{"formula": "titanium tin phosphide Ti5Sn3P", "sg": "P63/mcm", "xc": "DFT (r2SCAN)", "electronic density of states N(EF) with SO coupling [per eV per atom]": 0.56}